DFT results

r2SCAN meta-GGA predicts that AgCuSc2Se4 [Cm] (pressurized to 1.5 GPa) has an average volume per atom of 22 Å3/atom.
DFT-LDA predicts that AgCu [I4_1/amd] has a density of electronic states g(E) within roughly 0.2 eV on either side of the Fermi level of 0.284 states/eV per atom and a mean Fermi velocity ⟨vF⟩ of 12.08 10⁵ m/s.
r²SCAN+rVV10 predicts that MoNbSeTe3 [P3m1] has a lattice constant a of 3.562 Å, a unit cell dimension c of 13.86 Å, a calculated density of 7.095 g/cm3 and an average distance from each atom to its closest neighbor of 2.697 Å.
SCAN gives ordered CdS0.5Te0.5 [P3m1] a calculated direct band gap of 0.389 eV.
r2SCAN meta-GGA predicts that BaLi2SeSiTe3 [Cm] has a formation energy per atom of -1.1 eV per atom.
r²SCAN0 gives AuIn3Sb2Te2 [P-4m2] (at the lattice parameters of AgIn3Sb2Te2) (remark: doubtful: the run may have ended in a false, metastable or unconverged electronic or spin state) a calculated direct band gap of 0.476 eV.
r2SCAN meta-GGA predicts that LuScIn4S8 [C2/m] (-3% biaxial strain in the (010) plane) has a lattice constant a of 13.15 Å, a b lattice parameter of 8.032 Å, a unit cell dimension c of 7.561 Å, a calculated density of 4.746 g/cm3, an average distance from each atom to its closest neighbor of 2.568 Å and a distance from sulfur to the closest atom in its first coordination shell of 2.524 Å.
HSE06 hybrid DFT gives AsAuCsRb [Ama2] a calculated Eg of 1.7 eV.
rSCAN predicts that Al2Mg3Se6 [R3] has a calculated Eg of 2.7 eV.
r2SCAN meta-GGA predicts that Ge2NiY [R-3m] has a formation energy per atom of -0.7 eV per atom.
SevenNet-0 (machine-learned potential) gives ordered ZrSi0.5Ge0.5O4 [I-4m2] a frequency of the lowest Γ-point optical mode (negative values denote imaginary frequencies) of 122.7 cm^-1.
MGGAC gives β-BeO (-2% (110) biaxial strain) a calculated direct band gap of 8.773 eV. In the lab, unstrained BeO (bromellite, P63mc) shows a band gap of 10.2 eV.
HSE06 hybrid DFT predicts that AuHf4N2Zn [P-6m2] has a calculated Eg of 0.0 eV.
DFT (PBEsol) predicts that Al2CaTe4 [I422] has an average volume per atom of 30 Å3/atom.
B3PW91 gives LiPbSb [F-43m] an average volume per atom of 32 Å3/atom.
HSE06 hybrid DFT gives ScSe2Tl [P6_3/mmc] (at the lattice parameters of YTlSe2) a calculated Eg of 1.3 eV.